Simulation summary

| compound | system | functional | remark | base-10 logarithm of the gas pressure in bar at 25 °C | base-10 logarithm of the gas pressure in bar at 100 °C | base-10 logarithm of the gas pressure in bar at 400 °C |
|---|---|---|---|---|---|---|
| single Ar atom inserted into amorphous Ru50Ta50 | mean over cells, most stable site half filled in equilibrium with ideal Ar gas | r²SCAN | not checked against measurements; a site's energy may be too low, if the glass itself settled; a most stable site has a host atom moved to another place, and a lower one may have been missed; a learned potential made the glass | 113.7 | 92.2 | 54.0 |
| single F atom inserted into amorphous Cu50Ta50 | mean over cells, most stable site half filled in equilibrium with ideal F2 gas | PBEsol on rescaled r²SCAN geometries | not checked against measurements; a learned potential made the glass | -67.0 | -51.8 | -25.0 |